Calculated properties

Within r2SCAN+rVV10 with independent particles and HSE06's gap, KZnAs in P63/mmc, no. 194 is found to have a high-frequency dielectric constant ε∞ in the independent-particle approximation of 7.87, a polarization anisotropy of the absorption onset of 1.58 eV, a photovoltaic efficiency limit for an absorber thickness of 500 nm of 31.9 % and an α(589 nm) of 12.62 per μm.